BH₃(ads) on (CH₃)₃CN-precovered Mo(110) with a (CH₃)₃CN areal density of 2.9 × 10^14 cm⁻², surface cell area 1.75 nm²
functional: optB88-vdW//rev-vdW-DF2
remark: the same calculation in rev-vdW-DF2 missed its lab check on clean surfaces; the clean surface's cell may differ in width
change in adsorption energy from the clean surface (positive if weaker): 0.08 eV

NH₂(ad) on an Ir(111) slab preloaded with 1.9 acac ligands per nm², 1.61 nm² cell, acac: acetylacetonate
functional: r2SCAN+rVV10//rev-vdW-DF2
remark: the same calculation in rev-vdW-DF2 missed its lab check on clean surfaces; the clean surface's cell may differ in width
change in adsorption energy from the clean surface (positive if weaker): 0.19 eV

HCl on Ru(0001) with 7.9 preadsorbed Cl atoms per nm², surface cell area 1.02 nm²
functional: rev-vdW-DF2
remark: this method missed its lab check on clean surfaces; an adsorbed state may be short-lived; it binds differently on the clean surface
change in adsorption energy from the clean surface (positive if weaker): 0.20 eV

Al(CH3)3 adsorbed on Al-terminated θ-CuAl2(001) precovered with 2.2 dmap per nm², 1.83 nm² cell, dmap: 1-dimethylamino-2-propoxide
functional: rev-vdW-DF2
remark: this method missed its lab check on clean surfaces; the surface itself rearranges; the clean surface's cell may differ in width; it binds differently on the clean surface
change in adsorption energy from the clean surface (positive if weaker): -0.14 eV

adsorbed Al(C₂H₅)₃ on the Al/Ni-terminated (110) surface of NiAl at a cyclopentadienyl precoverage of 1.8 nm⁻², surface cell area 1.64 nm²
functional: rev-vdW-DF2
remark: this method missed its lab check on clean surfaces; the clean surface's cell may differ in width
change in adsorption energy from the clean surface (positive if weaker): -0.01 eV

RhCp(CO)2 adsorbed on Rh(111) precovered with 5.1 H per nm², 1.57 nm² cell
functional: optB88-vdW//rev-vdW-DF2
remark: the same calculation in rev-vdW-DF2 missed its lab check on clean surfaces; it may split as it lands
change in adsorption energy from the clean surface (positive if weaker): 0.05 eV